Simulation summary

| Formula | Symmetry | experimental value | Functional | E_f [eV atom⁻¹] |
|---|---|---|---|---|
| Hf2ZrNi2Pd2Sb4 | Pm | - | r²SCAN | -0.6 |
| sodium iridium sulfide (NaIr4S8) | Cm | - | r²SCAN | -0.6 |
| yttrium nickel phosphide (Y12Ni6P) | Im-3 | - | r²SCAN | -0.4 |
| Ba2Zn3Si4 | C2/m | - | r²SCAN | -0.3 |
| cesium thallium oxide (CsTl5O8) | C2/m | - | r²SCAN | -0.8 |
| titanium tantalum niobium carbide (TiTa2NbC4) | P2/m | - | r²SCAN | -0.8 |
| tungsten rhodium antimonide (WRh6Sb) | P4/mmm | - | r²SCAN | -0.3 |
| ScFe2Al4 | I4/mmm | - | r²SCAN | -0.3 |
| sodium europium bismuth antimonide (Na3Eu3Bi2Sb) | P-62m | - | r2SCAN+rVV10 | -0.9 |
| calcium copper silicide (Ca3Cu6Si2) | Im-3m | - | r²SCAN | -0.3 |
| SrRhGeH | P4/nmm | - | r²SCAN | -0.8 |
| Y2Ni2Zn | Immm | - | r²SCAN | -0.4 |
| rubidium nickel oxide (Rb2NiO2) | I4/mmm | - | r2SCAN+U | -1.3 |
| Sc-Fe-Au compound Sc5Fe2Au | I4/mcm | - | r²SCAN | -0.2 |
| Ni-Al compound Ni4Al | I4/m | - | r²SCAN | -0.3 |
| CsBeCrTe3 | Cmcm | - | r2SCAN+rVV10 | -0.7 |
| C14 Laves phase ZrRu2 | - | - | r²SCAN | -0.4 |
| indium chromium tungsten oxide (In2CrWO8) | Cmmm | - | r2SCAN+U | -2.0 |
| cesium thulium yttrium telluride (Cs3TmY2Te6) | C2/m | - | r2SCAN+rVV10 | -1.7 |
| iron germanide (Fe2Ge3) | Pcca | - | r²SCAN | 0.1 |
| silver tin vanadium sulfide (Ag2SnV3S6) | P-62m | - | r²SCAN | -0.8 |
| Ta-Rh-Al compound TaRh3Al2 | P4/mmm | - | r²SCAN | -1.0 |
| copper molybdenum oxide (Cu3Mo4O12) | R-3 | - | r2SCAN+U | -1.6 |
| zinc aluminum silicide (ZnAl14Si) | Amm2 | - | r²SCAN | 0.1 |
| Mg-Zr compound Mg3Zr | P4/mmm | - | r²SCAN | 0.0 |
| DyYS2Br2 | Pmm2 | - | r2SCAN+rVV10 | -2.3 |
| sodium calcium tungsten oxide (Na3Ca2WO6) | C2/m | - | r2SCAN+U | -2.5 |
| Rb2CmO3 | C2/m | - | r²SCAN | -2.2 |
| Rb2CeS2Cl2 | I4/mmm | - | r2SCAN+rVV10 | -2.1 |
| La-Au-Al compound LaAuAl5 | P4/mmm | - | r²SCAN | -0.3 |
| Tl2MnTeO6 | P-31c | - | r2SCAN+U+rVV10 | -1.4 |
| AgF (silver monofluoride) | I4/mmm | AgF (fluorargyrite): formation enthalpy -48.9 kcal/mol (298 K) | r²SCAN | -1.1 |